Computed values

Formula  System  Theory  Remark  Result
gaseous Zr(NH2)(NMe2)2  name: amidobis(dimethylamido)zirconium  ωB97M-V//ωB97X-D3(BJ)  not checked against measurements  vertical ionization potential 5.40 eV; adiabatic ionisation energy 5.34 eV; AEA 0.08 eV; vertical electron detachment energy of the anion 0.20 eV
gaseous RuF2  name: ruthenium difluoride  ωB97M-V//ωB97X-D3(BJ)  not checked against measurements  vertical ionization potential 10.50 eV; adiabatic ionisation energy 10.29 eV; electron affinity at the fixed neutral geometry 1.91 eV; AEA 2.02 eV; vertical electron detachment energy of the anion 2.10 eV
gaseous TMCTS  name: 2,4,6,8-tetramethylcyclotetrasiloxane  r2SCAN-D4//ωB97X-D3(BJ)  this method's mean absolute error is over its lab check's limit  vertical ionization potential 9.10 eV
gaseous Fe(C2H4)(CO)4  name: tetracarbonyl(ethylene)iron  r2SCAN-D4//ωB97X-D3(BJ)  not checked against measurements; the double hybrid and the other functionals disagree  vertical ionization potential 8.49 eV; adiabatic ionisation energy 7.86 eV; adiabatic electron affinity EA_ad (anion fragments into a weakly bound complex) 1.33 eV
gaseous ScH(vinyl)2  name: hydridodivinylscandium  r2SCAN-D4//ωB97X-D3(BJ)  not checked against measurements  vertical ionization potential 8.65 eV; adiabatic ionisation potential (AIP) for forming the rearranged cation 5.64 eV; electron affinity at the fixed neutral geometry 0.33 eV; adiabatic EA (anion rearranges during geometry optimization) 0.45 eV; VDE (rearranged anion) 0.85 eV
gaseous VOF3  name: trifluorooxovanadium  CCSD(T)//ωB97X-D3(BJ)  not checked against measurements  vertical ionization potential 14.29 eV; adiabatic ionisation energy 13.33 eV
gaseous In(O2CH)3  name: tris(formato)indium  B2GP-PLYP-D3(BJ)//ωB97X-D3(BJ)  not checked against measurements  vertical ionization potential 11.20 eV; adiabatic ionisation potential (AIP) for forming the rearranged cation 10.36 eV; AEA 1.31 eV; vertical electron detachment energy of the anion 3.36 eV
gaseous Te(iPr)2  name: diisopropyltellurium  PBE0-D3(BJ)//ωB97X-D3(BJ)  not checked against measurements  vertical ionization potential 7.40 eV; adiabatic ionisation energy 7.34 eV
gaseous IrCp(thf)  name: (cyclopentadienyl)(tetrahydrofuran)iridium  ωB97M-V//ωB97X-D3(BJ)  not checked against measurements; a ground state's spin is unsure  vertical ionization potential 5.50 eV; adiabatic ionisation energy 5.30 eV; adiabatic electron affinity EA_ad (anion fragments into a weakly bound complex) 0.21 eV; VDE of the anion (dissociated into weakly bound fragments) 1.32 eV
gaseous HfF(OH)3  name: fluorotrihydroxohafnium  r2SCAN-D4//ωB97X-D3(BJ)  not checked against measurements  vertical ionization potential 10.64 eV; adiabatic ionisation energy 10.56 eV
gaseous Mn(MeCp)(CO)3  name: tricarbonyl(methylcyclopentadienyl)manganese  r2SCAN-D4//ωB97X-D3(BJ)  not checked against measurements; the double hybrid and the other functionals disagree  vertical ionization potential 7.97 eV
gaseous MnOBr  name: bromooxomanganese  B2GP-PLYP-D3(BJ)//ωB97X-D3(BJ)  not checked against measurements  vertical ionization potential 10.43 eV; adiabatic ionisation potential (AIP) for forming the rearranged cation 9.42 eV; electron affinity at the fixed neutral geometry 2.76 eV; AEA 2.89 eV; vertical electron detachment energy of the anion 3.11 eV
gaseous GeCl4(PMe3)  name: tetrachloro(trimethylphosphine)germanium  ωB97M-V//ωB97X-D3(BJ)  not checked against measurements  vertical ionization potential 9.48 eV; adiabatic ionization energy (AIE) with the cation as a loose complex of fragments 7.43 eV; electron affinity at the fixed neutral geometry 0.62 eV; AEA 1.79 eV; vertical electron detachment energy of the anion 2.86 eV
gaseous VOBr  name: bromooxovanadium  B2GP-PLYP-D3(BJ)//ωB97X-D3(BJ)  not checked against measurements; spin-contaminated  vertical ionization potential 9.37 eV
gaseous [InI3]2  name: indium triiodide dimer  ωB97M-V//ωB97X-D3(BJ)  not checked against measurements  vertical ionization potential 9.21 eV; adiabatic ionisation potential (AIP) for forming the rearranged cation 8.48 eV; AEA 2.77 eV
gaseous SiH2Me  name: dihydrido(methyl)silicon  B2GP-PLYP-D3(BJ)//ωB97X-D3(BJ)  not checked against measurements  vertical ionization potential 8.15 eV; adiabatic ionisation energy 7.28 eV; electron affinity at the fixed neutral geometry 0.46 eV; vertical electron detachment energy of the anion 1.51 eV
gaseous BeH2  name: beryllium dihydride  CCSD(T)//ωB97X-D3(BJ)  not checked against measurements  vertical ionization potential 12.05 eV; adiabatic ionization energy (AIE) with the cation as a loose complex of fragments 10.56 eV
gaseous ZrCl4(OH2)  name: aquatetrachlorozirconium  B2GP-PLYP-D3(BJ)//ωB97X-D3(BJ)  not checked against measurements  vertical ionization potential 11.23 eV; adiabatic ionisation energy 10.15 eV; electron affinity at the fixed neutral geometry 0.77 eV; AEA 1.34 eV; vertical electron detachment energy of the anion 1.95 eV
gaseous HfCl3(Me-amd)  name: trichloro(N,N'-dimethylacetamidinato)hafnium  B2GP-PLYP-D3(BJ)//ωB97X-D3(BJ)  not checked against measurements  vertical ionization potential 8.74 eV; adiabatic ionisation energy 8.36 eV; electron affinity at the fixed neutral geometry 0.01 eV; AEA 0.52 eV; vertical electron detachment energy of the anion 1.63 eV
gaseous [NbCl5]2  name: niobium pentachloride dimer  ωB97M-V//ωB97X-D3(BJ)  not checked against measurements  vertical ionization potential 11.00 eV; adiabatic ionisation energy 9.76 eV; electron affinity at the fixed neutral geometry 3.48 eV; AEA 3.96 eV; vertical electron detachment energy of the anion 4.25 eV
gaseous GeCl(NMe2)2  name: chlorobis(dimethylamido)germanium  B2GP-PLYP-D3(BJ)//ωB97X-D3(BJ)  not checked against measurements  vertical ionization potential 7.79 eV; adiabatic ionisation energy 6.35 eV; electron affinity at the fixed neutral geometry 1.57 eV; AEA 2.38 eV; vertical electron detachment energy of the anion 2.85 eV
gaseous SnH2(CO)  name: carbonyldihydridotin  CCSD(T)//ωB97X-D3(BJ)  not checked against measurements  vertical ionization potential 8.62 eV; adiabatic ionisation energy 8.20 eV; AEA 0.69 eV; vertical electron detachment energy of the anion 1.15 eV
gaseous SF4Br  name: bromotetrafluorosulfur  B2GP-PLYP-D3(BJ)//ωB97X-D3(BJ)  not checked against measurements; a species has a lower, rearranged form; the neutral has a lower form  vertical ionization potential 11.02 eV; adiabatic ionization energy (AIE) with the cation as a loose complex of fragments 8.54 eV; electron affinity at the fixed neutral geometry 2.47 eV; AEA 4.85 eV
gaseous AlMeCl  name: chloro(methyl)aluminium  r2SCAN-D4//ωB97X-D3(BJ)  not checked against measurements  vertical ionization potential 7.92 eV; electron affinity at the fixed neutral geometry 0.94 eV; AEA 1.32 eV; vertical electron detachment energy of the anion 1.65 eV